hexagonal zirconium diboride (ZrB2) (P6/mmm, hexagonal), La atom occupying a Zr lattice site (La_Zr), Δμi ≤ 0 and vacancy E_f ≥ 0 as the only bounds on the rich limits, no limits from other compounds | PBEsol on r2SCAN geometries (remark: not checked against measurements; may not be converged with the cell's size) | solution energy (Zr-rich, La from bulk La): 4.26 eV | solution energy (B-rich, La from bulk La): 1.01 eV
cubic hafnium carbide (HfC) (Fm-3m, cubic), Au atom occupying a Hf lattice site (Au_Hf), Δμi ≤ 0 and vacancy E_f ≥ 0 as the only bounds on the rich limits, no limits from other compounds | RPBE on r2SCAN geometries (remark: not checked against measurements) | solution energy (Hf-rich, Au from bulk Au): 6.18 eV | solution energy (C-rich, Au from bulk Au): 5.06 eV
Ta2AlC (P63/mmc), Ge on C's site | r²SCAN (remark: not checked against measurements) | solution energy (against bulk Ge and diamond): 5.15 eV
cubic tungsten mononitride (WN) (Pm-3m, cubic), Sn atom occupying a N lattice site (Sn_N), Δμi ≤ 0 and vacancy E_f ≥ 0 as the only bounds on the rich limits, no limits from other compounds | RPBE on r2SCAN geometries (remark: not checked against measurements) | solution energy (W-rich, Sn from bulk Sn): 5.20 eV | solution energy (N-rich, Sn from bulk Sn): 5.68 eV
amorphous AlN with one added Sr atom, net charge 0, mean of per-cell minimum-energy sites | r2SCAN+rVV10 on r2SCAN geometries (remark: not checked against measurements; a learned potential made the glass; the glass settled further in some cells) | solution energy (against bulk Sr): 0.86 eV | solution energy (against a free Sr atom): -1.12 eV
borosilicate glass with four B to 15 Si (modelled as Si30B8O72), one CO2 molecule, at one cell's lowest site, centred 2.85 Å from the nearest atom of the undisturbed glass, closest contact C to O 2.86 Å | r2SCAN+rVV10 (remark: not checked against measurements; the glass is a bond-switching model) | solution energy (from the free gas, negative if bound): -0.48 eV | zero-point correction to the solution energy: 0.02 eV
RuAl (Pm-3m), Cd on Ru's site | RPBE on r2SCAN geometries (remark: not checked against measurements) | solution energy (against bulk Cd and bulk Ru): 1.15 eV
tetragonal AlN2Ti (I4_1/amd, tetragonal), Ar at an interstitial site (Ar_i), most stable site, Ar takes a site of N and pushes that atom out, Ar next to 3 Al and 5 N and 3 Ti, host N displaced off the lattice sites, Ar taken from Ar gas | RPBE on rescaled r2SCAN geometries (remark: not checked against measurements; the small cell strains the interstitial, raising its energy) | solution energy (without zero-point energy): 13.64 eV | solution energy (with zero-point energy from r2SCAN): 13.70 eV
trigonal niobium subnitride (P-31m), Au at the N position, the lowest of the inequivalent sites, rich limits set by the pure elements or spontaneous vacancies, ignoring other compounds | optB86b-vdW on r2SCAN geometries (remark: not checked against measurements) | solution energy (Nb-rich, Au from bulk Au): 5.12 eV | solution energy (N-rich, Au from bulk Au): 8.27 eV
cubic purple plague (AuAl2) (Fm-3m, cubic), Mg atom occupying an Al lattice site (Mg_Al), Δμi ≤ 0 and vacancy E_f ≥ 0 as the only bounds on the rich limits, no limits from other compounds | optB86b-vdW on r2SCAN geometries (remark: not checked against measurements) | solution energy (Au-rich, Mg from bulk Mg): -0.68 eV | solution energy (Al-rich, Mg from bulk Mg): -0.02 eV
trigonal Al3Ni2 (P-3m1, trigonal), Ca atom occupying an Al lattice site (Ca_Al), most stable of the symmetry-inequivalent sites, chemical-potential limits from the pure elements or the onset of spontaneous vacancies, other compounds neglected | RPBE on r2SCAN geometries (remark: not checked against measurements) | solution energy (Ni-rich, Ca from bulk Ca): 1.38 eV | solution energy (Al-rich, Ca from bulk Ca): 2.37 eV
TaSi2 (P6222), Ir on Ta's site | PBEsol on r2SCAN geometries (remark: not checked against measurements) | solution energy (against bulk Ir and bulk Ta): 1.26 eV
amorphous HfAl2O5, one triplet O2 molecule, at one cell's lowest site, centred 2.19 Å from the nearest atom of the undisturbed glass, closest contact O to O 2.51 Å | PBE0-D3(BJ) on r2SCAN+rVV10 geometries (remark: not checked against measurements; a learned potential made the glass; the search can miss sites where the gas takes an electron or reacts) | solution energy (from the free gas, negative if bound): 0.81 eV
cubic AlSc (Pm-3m, cubic), Ge atom occupying a Sc lattice site (Ge_Sc) | optB86b-vdW on r2SCAN geometries (remark: not checked against measurements) | solution energy (against bulk Ge and bulk Sc): 1.31 eV
tetragonal copper dialuminide (CuAl2) (I4/mcm, tetragonal), Re atom occupying an Al lattice site (Re_Al) | RPBE on r2SCAN geometries (remark: not checked against measurements) | solution energy (against bulk Re and bulk Al): 1.18 eV
As2Se3 in non-crystalline form, one CO molecule, most stable site in a single supercell, center 3.2 Å from the nearest unperturbed host atom, shortest guest–host distance d(O–As) = 3.23 Å | rev-vdW-DF2 on r2SCAN+rVV10 geometries (remark: not checked against measurements; a learned potential made the glass) | solution energy (from the free gas, negative if bound): -0.25 eV